We ran HSE06 hybrid DFT on tetragonal BiNa2H in I4mm, No. 107 and found that its computed lowest direct bandgap is 0.996 eV. We ran HSE06 hybrid DFT on chalcopyrite CuBSe2 in I-42d (-4.5% uniaxial strain along [001]) and found that its computed lowest direct bandgap is 2.126 eV, its E_strained − E_unstrained is 8.549 meV atom⁻¹ and its applied uniaxial stress (σ > 0 for tension) is -3.255 GPa.